Computed values

formula & symmetry & case & theory & remark & result \\
\hline
solid Cd(C6H12N2)(Me)2 (C6H12N2 has SMILES C1CN2CCN1CC2) & - & molecular crystal, SG Pnma, 4 f.u./primitive cell & r2SCAN-D4//rev-vdW-DF2 & the same calculation in rev-vdW-DF2 missed its lab check on differences between like compounds & static sublimation energy (no vibrations) 110.9 kJ/mol; sublimation enthalpy at 298 K 105.7 kJ/mol; D4 dispersion part of the static sublimation energy 52.2 kJ/mol \\
tetragonal (P42/nmc) phase of HfO$_2$ doped with Li on 6.25% of cation sites, with 4.69% of the O sites vacant for charge compensation & - & cell and ions relaxed to zero stress, single Hf$_{30}$Li$_2$O$_{61}$ SQS cell & DFT-LDA & the same calculation in r2SCAN+rVV10 missed its lab check; the tetragonal cell is distorted, and is tetragonal only on average & mean static permittivity (at fixed strain) 34.4; lowest principal static permittivity (at fixed strain) 22.3; middle principal static permittivity (at fixed strain) 23.8; highest principal static permittivity (at fixed strain) 57.2 \\
hexagonal gallium(III) nitride & - & P-Mn pair (P$_\text{N}$–Mn$_\text{Ga}$), global-minimum configuration found for each charge state & HSE06 hybrid DFT & not checked against measurements & transition level above the valence band top at a hydrostatic volume change of -1.5% (+2/+1) 0.491 eV; transition level above the valence band top at a hydrostatic volume change of +1.5% (+2/+1) 0.487 eV; transition level above the valence band top at -2% biaxial strain in the (001) plane (+2/+1) 0.531 eV; transition level above the valence band top at +2% biaxial strain in the (001) plane (+2/+1) 0.319 eV; transition level above the valence band top at -1% strain under uniaxial stress along [100] in the most favourable orientation (+2/+1) 0.418 eV; transition level above the valence band top at +1% strain under uniaxial stress along [100] in the most favourable orientation (+2/+1) 0.400 eV \\
Ga-doped InP (F-43m, 3.1×10²⁰ cm⁻³, 1.56% of In sites substituted) & - & regular array of uncharged dopant atoms, r2SCAN+rVV10-optimized cell of the undoped host, spin-orbit effects omitted & TASK on r2SCAN geometries & not checked against measurements & dopant scattering potential for electrons (rms matrix element times cell volume, between states 0.93 Å⁻¹ apart and 0.88 eV from the band edge) 66 eV Å³ \\
ScAl & Pm-3m & free-standing 3.02 nm thick (111) film, 31 atomic layers, both faces Al-terminated & RPBE on rescaled r2SCAN geometries & not checked against measurements & excess energy over the bulk crystal (0 K, surplus atoms referred to Al metal) 0.109 eV/atom; excess energy per nominal surface area (0 K, surplus atoms referred to Al metal) 1.34 J/m² \\
Pd-segregated Ru(0001)/α-quartz SiO$_2$(0001) coincidence interface, O-terminated & - & substituting on the most compressed Ru site, one solute atom per 0.82 nm², matched at 13:4 surface cells, rotated by 13.9°, SiO$_2$ strained by -0.9% and -0.9% & r2SCAN meta-GGA & not checked against measurements; an idealized interface, with no sites tried inside the SiO2 & segregation energy from a substitutional site in bulk Ru (negative if bound) -0.15 eV \\
non-crystalline In–Ga–Zn oxide with [In]:[Ga]:[Zn] = 2:1:3 & - & Zn atom (bonded to 4 O; 3.65 Å from the defect) at an O vacancy (charge +2; the missing O was bonded to 1 In, 1 Ga and 2 Zn; nearest metals Zn at 2.2 Å, Ga at 2.3 Å, Zn at 2.4 Å, In at 2.6 Å and Zn at 3.4 Å) & HSE06 on r2SCAN geometries & such values missed their lab check; a learned potential made the glass & quadrupole coupling C_Q of ⁶⁷Zn 35.4 MHz \\
2H-molybdenum disulphide & - & Cl-C pair (Cl$_\text{S}$–C$_\text{S}$), 2H polytype, at the measured lattice, charge +1, C3v symmetry, local vibrational mode: the 2nd highest of 2, 2-fold degenerate & RPBE & - & harmonic wavenumber 609 cm-1 \\
periodic (110) heterostructure of alternating SrTiO$_3$ and CaTiO$_3$ perovskite layers & - & 2/2 cation-plane period, relaxed to zero stress, P-1 symmetry, pseudocubic axes a ≤ b, monodomain at 0 K with the strain fixed & DFT-LDA & the same calculation in r2SCAN+rVV10 missed its lab check; functionals disagree over twofold along one direction; omits the quantum motion that keeps real SrTiO3 non-polar & mean static permittivity 261; static permittivity normal to the layers 259; static permittivity along a 237; static permittivity along b 254; static permittivity along c 290 \\
dissociation of adsorbed Al(CH$_3$)$_2$Cl into adsorbed Al(CH$_3$)Cl and CH$_3$ on the Al/Sc-terminated Al$_3$Sc(111) surface already bearing 8.6 CH$_3$ per nm² & - & slab cell with a surface area of 1.16 nm² & r2SCAN+rVV10//rev-vdW-DF2 & the same calculation in rev-vdW-DF2 missed its lab check on clean surfaces' barriers & activation barrier from the adsorbed reactant 2.20 eV; energy of the transition state relative to the gas-phase reactant 1.51 eV \\
hydrogen-passivated germanium (110) surface outside the reaction site & - & reaction I* + H* → HI(g) (recombinative desorption) at two bonded surface atoms (Ge-I and Sn-H), in-plane supercell area 1.36 nm² & rev-vdW-DF2//r2SCAN+rVV10 & not checked against measurements & reaction energy (to the separated products) 1.50 eV; reaction energy (to the adsorbed products, before desorption) 1.17 eV; desorption energy of the gaseous product 0.32 eV \\
cleavage by aqueous HCl of the Ti–N bond in a Ti(OH)$_3$-NHTi(OH)$_3$ cluster modeling the oxidized surface of titanium nitride & - & 3 extra explicit H2O, [preassociated etchant] = 1 M, via initial coordination of the entering group to the metal & ωB97M-V/SMD//B3LYP-D4 & this method missed its lab check; rough, as its top isn't a saddle; the metal has fewer neighbors than in many solids, so may react far more easily than its film; the metal may hold too few waters; ωB97M-V's barriers on metals are below measured ones; forms with a further bridge, which can be much lower, were left out & Gibbs energy barrier at 25 °C (largest rise from the reactants or any minimum reached first) 25.0 kJ/mol; log10 of the Eyring rate per bond in s⁻¹ (25 °C, 1 mol/L of preassociated etchant) 8.4 \\